First-principles data

r2SCAN on r2SCAN+rVV10 geometries predicts that intact adsorbed (benzene)(1,3-cyclohexadiene)ruthenium on Ru(0001)-(2×2) with 0.25 ML of O in hcp sites (0.99 nm⁻² coverage) has a work function with the adsorbate of 3.91 eV.
r2SCAN on r2SCAN+rVV10 geometries gives the adsorbed product of the step MoO2Cl* → MoO2* + Cl* (earlier: MoO2Cl2 dissociates at its bond to Cl) on adsorbate-free Mo (110) facet (0.89 nm⁻² coverage) (remark: the product may have lower forms) a work function with the adsorbate of 4.14 eV.